Computed values

Calculations on a Ga atom (bonded to 4 O; 3.24 Å from the defect) at an O vacancy (charge 0; the missing O was bonded to 1 In, 1 Ga and 2 Zn; nearest metals Zn at 1.4 Å, Zn at 1.7 Å, In at 2.3 Å, Ga at 2.7 Å and Ga at 3.1 Å) in amorphous InGaZnO$_4$ generated with a cooling rate of 3 K/ps with r2SCAN (remark: such values missed their lab check; a learned potential made the glass; includes a lasting rearrangement of the glass) yield a quadrupole coupling C_Q of ⁷¹Ga of 3.5 MHz and a field-gradient asymmetry η of 0.71.